- IrCo3Fe4 [Im-3m], (110) slab: r2SCAN meta-GGA surface energy 2.47 J/m²
- SmFe2Si2 [I4/mmm], (103) surface: r2SCAN meta-GGA surface energy 1.55 J/m²
- RuPtP8F24 [R3m], (0001) slab: r2SCAN+rVV10 surface energy 0.14 J/m²
- Ti4WGe3 [I4/mcm], (321) surface: r2SCAN meta-GGA surface energy 2.08 J/m²